Calculated properties

Task: estimate the r²SCAN+rVV10 result for the reaction SiH2Cl2(g) → SiHCl2* + H* (dissociative adsorption) at the two atoms of one dimer (bare Si and bare Si) on clean silicon (001) 2×1 surface with one tin atom in the nearest like top-layer site not bonded to the site (cell cross-section 2.36 nm² parallel to the surface) (remark: not checked against measurements).
Answer: adsorption energy prior to reaction, negative for binding -0.53 eV and ΔE_rxn from the separated reactants to the product -2.34 eV

Q: What does HSE06 on r²SCAN+rVV10 geometries give for w-Al0.67Sc0.33N:(Ti,C) with Ti substituting 2.08% of cations and C substituting 2.08% of anions (stress-free, single Al31Sc16TiCN47 special quasirandom structure, collective polarization reversal through the hexagonal-BN-like intermediate) (remark: not checked against measurements)?
A: The switching barrier E_b is 74.9 meV per formula unit.

Q: What does detailed balance with unit sticking on optB88-vdW//rev-vdW-DF2 give for SiH2I2 adsorbed on C49 TiSi2(021) with Si termination (a < c < b setting) (remark: the same calculation in rev-vdW-DF2 missed its lab check on binding energies)?
A: The log10 of the thermal desorption rate constant k_des in s⁻¹ at 200 °C is 11.1, the log10 of the thermal desorption rate constant k_des in s⁻¹ at 300 °C is 12.0 and the log10 of the thermal desorption rate constant k_des in s⁻¹ at 400 °C is 12.6.

Task: estimate the RPBE//rev-vdW-DF2 result for the reaction WCl6* + Si* → WCl5* + SiCl* on W(110) (remark: this method puts whole depositions too far uphill).
Answer: reaction energy for separately adsorbed reactants and products -2.88 eV

Q: What does r²SCAN on r²SCAN+rVV10 geometries give for one triplet O2 molecule in Si22C22O33H66 model of organosilicate glass (SiCOH) with a methyl-to-silicon ratio of 1 (remark: not checked against measurements; the glass is a bond-switching model; the search can miss sites where the gas takes an electron or reacts; in some cells a lower path may be missing, or what the saddle joins is unconfirmed, or the barrier is only a lower bound for its path, or the top is approximate, as no saddle converged, or the gas only turns or shifts at the saddle, or one of the path's saddles is unconfirmed, so the barrier may be too low)?
A: The median permeation activation energy E_P (5 cells, maximum along the most favorable pathway through the glass, measured from the free gas) is 0.27 eV and the migration barrier from the lowest-energy site to the highest saddle point on the most favorable path through the glass, median across 5 simulation cells is 0.32 eV.

Task: estimate the optB88-vdW//rev-vdW-DF2 result for the CH3CH2I/Mo(110) adsorption system (remark: the same calculation in rev-vdW-DF2 missed its lab check).
Answer: E_ads (negative if bound) -1.41 eV and formation energy w.r.t. CH4(g) + HI(g) + H2(g) -0.21 eV

Task: estimate the PBEsol on r²SCAN+rVV10 geometries result for a T-phase (P42/nmc) ZrO2 (101) film with 5 layers of metal ions and vacuum on both sides (planes indexed using lattice constants 3.6, 3.6, 5.2 Å, after adsorption of 4 HF on each face of the 45 Å² cell) (remark: not checked against measurements; sensitive to the arrangement of H).
Answer: abs. face-to-face vacuum-level offset 0.01 eV

Q: What does r2SCAN meta-GGA give for WSi2 [I4/mmm] (C11b-type structure, tensile axis [101], uniaxial stress state) (remark: past the first instability in r2SCAN)?
A: The shortest interatomic distance d(W–Si) at the highest stress for pairs that were neighbours before straining is 2.58 Å, the longest W-Si distance at maximum stress among pairs that are neighbours in the undeformed lattice is 3.03 Å, the d_min(Si–Si) at peak stress (neighbor pairs of the unstrained lattice) is 2.64 Å and the maximum Si-Si distance at maximum stress among pairs that are neighbors at zero strain is 2.93 Å.

Q: What does r2SCAN meta-GGA give for As substituting for Si at the coincidence interface of B20 CoSi(001) with Ta-terminated WC-type TaN(0001) (1 solute per 1.54 nm², 8:21 surface unit cell match, twist angle 0°, TaN strain -0.5% and -1.5%) (remark: this method missed its lab check; an idealized interface, with no sites tried inside the TaN; the host has moments that may be an artifact; the interface was relaxed in a higher electronic state; the conductor would break within itself first)?
A: The effect of solute on work of separation, per solute atom, Rice-Wang (positive = cohesion-enhancing, negative = embrittling), TaN-side fracture surface carrying the solute is -1.26 eV and the change in work of separation per unit area, solute on the TaN fracture surface is -0.13 J/m².

Q: What does r²SCAN ΔSCF on r²SCAN+rVV10 geometries give for a surface Al atom (bonded to 2 Ni and Al, and to 2 F and Cl of the adsorbate; 1.5 Å above the adsorbate-free surface's top heavy atom) beside reacted ClF3 (split into Cl (on Al and Ni) and 3 × F (on Al)) on bare NiAl(110) (coverage 1.08 per nm²) (remark: its lab check passed, but had no case like this; other products may be lower)?
A: The Al 2p3/2 BE shift from the substrate signal is 1.19 eV, the initial-state contribution to the Al 2p3/2 core-level shift relative to the substrate peak is 0.61 eV and the core-hole screening contribution to the Al 2p3/2 BE shift relative to the substrate signal is 0.58 eV.

Q: What does rev-vdW-DF2 give for a 3-layer stack of BN in Ab Ca Ab stacking (site letters run upward, cations lowercase and anions uppercase, external field D/ε0 measured along the upward surface normal, nuclei fixed) (remark: not checked against measurements)?
A: The perpendicular electronic 2D polarizability α_2D/ε_0 (slope of potential step vs. external field) is 6.29 Å.

Task: estimate the ωB97X-D3(BJ) result for the transition state of the gas-phase ligand exchange RuOF4 + SiH3N(CH3)2 → RuO(N(CH3)2)F3 + SiH3F (singlet path).
Answer: length of the forming Si–F bond 1.78 Å and Mayer bond order of the forming Si-F bond 0.65